Si-terminated PtSi(011) with adsorbed cyclo[CH2CH2CH2CHCH] (axes b < a < c)
functional: rev-vdW-DF2
remark: this method missed its lab check on binding energies
harmonic ΔG_ads at 200 °C, 10 Pa: -0.44 eV
harmonic ΔG_ads at 300 °C, 10 Pa: -0.15 eV
harmonic ΔG_ads at 400 °C, 10 Pa: 0.13 eV

HF on the (0001) surface of ruthenium
functional: r2SCAN+rVV10//rev-vdW-DF2
remark: the same calculation in rev-vdW-DF2 missed its lab check on binding energies
harmonic ΔG_ads at 200 °C, 10 Pa: 0.61 eV
harmonic ΔG_ads at 300 °C, 10 Pa: 0.79 eV
harmonic ΔG_ads at 400 °C, 10 Pa: 0.98 eV

SiH3F on the (211) surface of iridium
functional: rev-vdW-DF2
remark: this method missed its lab check on binding energies; some starts fell apart, so it may be short-lived
harmonic ΔG_ads at 200 °C, 10 Pa: 0.72 eV
harmonic ΔG_ads at 300 °C, 10 Pa: 0.92 eV
harmonic ΔG_ads at 400 °C, 10 Pa: 1.12 eV

MoOCl3 on the (110) surface of molybdenum
functional: RPBE//rev-vdW-DF2
remark: the same calculation in rev-vdW-DF2 missed its lab check on binding energies; some starts fell apart, so it may be short-lived
harmonic ΔG_ads at 200 °C, 10 Pa: -1.65 eV
harmonic ΔG_ads at 300 °C, 10 Pa: -1.34 eV
harmonic ΔG_ads at 400 °C, 10 Pa: -1.04 eV

atomic Cl adsorbed on Si-terminated hexagonal MoSi2(10-11)
functional: RPBE//rev-vdW-DF2
remark: the same calculation in rev-vdW-DF2 missed its lab check on binding energies
harmonic ΔG_ads at 200 °C, 10 Pa: -2.01 eV
harmonic ΔG_ads at 300 °C, 10 Pa: -1.80 eV
harmonic ΔG_ads at 400 °C, 10 Pa: -1.59 eV

HCN on the (111) surface of rhodium
functional: optB88-vdW//rev-vdW-DF2
remark: the same calculation in rev-vdW-DF2 missed its lab check on binding energies
harmonic ΔG_ads at 200 °C, 10 Pa: -0.20 eV
harmonic ΔG_ads at 300 °C, 10 Pa: 0.06 eV
harmonic ΔG_ads at 400 °C, 10 Pa: 0.31 eV

AlH2Cp adsorbed on Al-terminated Al3Ti(110)
functional: r2SCAN+rVV10//rev-vdW-DF2
remark: the same calculation in rev-vdW-DF2 missed its lab check on binding energies
harmonic ΔG_ads at 200 °C, 10 Pa: -1.06 eV
harmonic ΔG_ads at 300 °C, 10 Pa: -0.78 eV
harmonic ΔG_ads at 400 °C, 10 Pa: -0.50 eV

cyclo-C(CH2CH3)CH2CH2CH2CH_ads at the Al/Ir-terminated IrAl(110) surface
functional: optB88-vdW//rev-vdW-DF2
remark: the same calculation in rev-vdW-DF2 missed its lab check on binding energies
harmonic ΔG_ads at 200 °C, 10 Pa: 0.21 eV
harmonic ΔG_ads at 300 °C, 10 Pa: 0.50 eV
harmonic ΔG_ads at 400 °C, 10 Pa: 0.78 eV

HI adsorbed on W(110)
functional: optB88-vdW//rev-vdW-DF2
remark: the same calculation in rev-vdW-DF2 missed its lab check on binding energies
harmonic ΔG_ads at 200 °C, 10 Pa: 0.30 eV
harmonic ΔG_ads at 300 °C, 10 Pa: 0.52 eV
harmonic ΔG_ads at 400 °C, 10 Pa: 0.75 eV

Co(CO)4 adsorbed on the Co/Si termination of CoSi2(110)
functional: rev-vdW-DF2
remark: this method missed its lab check on binding energies; a pose with a barely broken bond is lower; some starts fell apart, so it may be short-lived
harmonic ΔG_ads at 200 °C, 10 Pa: -0.33 eV
harmonic ΔG_ads at 300 °C, 10 Pa: -0.02 eV
harmonic ΔG_ads at 400 °C, 10 Pa: 0.28 eV

Si2H6 adsorbed at the Si-terminated (011) face of MnP-structured RhSi, with axes b < a < c
functional: r2SCAN+rVV10//rev-vdW-DF2
remark: the same calculation in rev-vdW-DF2 missed its lab check on binding energies; some starts fell apart, so it may be short-lived
harmonic ΔG_ads at 200 °C, 10 Pa: 0.20 eV
harmonic ΔG_ads at 300 °C, 10 Pa: 0.46 eV
harmonic ΔG_ads at 400 °C, 10 Pa: 0.73 eV

Ni(CH2CHCH2)2 adsorbed on Al/Ni-terminated NiAl(110)
functional: optB88-vdW//rev-vdW-DF2
remark: the same calculation in rev-vdW-DF2 missed its lab check on binding energies
harmonic ΔG_ads at 200 °C, 10 Pa: 0.34 eV
harmonic ΔG_ads at 300 °C, 10 Pa: 0.62 eV
harmonic ΔG_ads at 400 °C, 10 Pa: 0.90 eV

CH3C(CH2)OH adsorbed on the Al/Co termination of CoAl(110)
functional: r2SCAN+rVV10//rev-vdW-DF2
remark: the same calculation in rev-vdW-DF2 missed its lab check on binding energies; the slab's lower magnetic state isn't used
harmonic ΔG_ads at 200 °C, 10 Pa: -0.51 eV
harmonic ΔG_ads at 300 °C, 10 Pa: -0.21 eV
harmonic ΔG_ads at 400 °C, 10 Pa: 0.07 eV

RuO4 adsorbed on Ru/Si-terminated CsCl-type RuSi(110)
functional: RPBE//rev-vdW-DF2
remark: the same calculation in rev-vdW-DF2 missed its lab check on binding energies
harmonic ΔG_ads at 200 °C, 10 Pa: -1.81 eV
harmonic ΔG_ads at 300 °C, 10 Pa: -1.54 eV
harmonic ΔG_ads at 400 °C, 10 Pa: -1.27 eV

CpH adsorbed on Al-terminated θ-CuAl2(001)
functional: rev-vdW-DF2
remark: this method missed its lab check on binding energies
harmonic ΔG_ads at 200 °C, 10 Pa: -0.16 eV
harmonic ΔG_ads at 300 °C, 10 Pa: 0.12 eV
harmonic ΔG_ads at 400 °C, 10 Pa: 0.39 eV

SiBrI3* on Si-terminated TiSi(210) (cell axes b < c < a)
functional: optB88-vdW//rev-vdW-DF2
remark: the same calculation in rev-vdW-DF2 missed its lab check on binding energies; an adsorbate has partly split; some starts fell apart, so it may be short-lived
harmonic ΔG_ads at 200 °C, 10 Pa: -1.21 eV
harmonic ΔG_ads at 300 °C, 10 Pa: -0.95 eV
harmonic ΔG_ads at 400 °C, 10 Pa: -0.69 eV